First-principles data

According to r2SCAN meta-GGA, TaNb₇ intermetallic [P4/mmm, #123] (cell parameters taken from TaW₇) has an electronic DOS in a window of about ±0.2 eV centered on the Fermi energy of 1.296 states/eV per atom.